DFT results

Formula	Space group	System	Method	Average volume per atom [Å^3/atom]
orthorhombic Sn2GeSi	Pmm2	(001)-plane biaxial strain: -0.75%	HSE06 hybrid DFT	27.5
tetragonal PdBaGe3	I4mm	pressurized to 1 GPa	HSE06 hybrid DFT	21.4